Simulation summary

Formula & Symmetry & Case & Functional & RPA-corrected E_f(V_O) [eV] \\
\hline
defect pyrochlore CsTaTeO6 & Imma & neutral vacancy on the oxygen sublattice (V_O) & r2SCAN with the RPA's correction & 2.64 \\
double perovskite Ba2MgMoO6 & - & neutral vacancy on the oxygen sublattice (V_O) & r2SCAN with the RPA's correction & 4.97 \\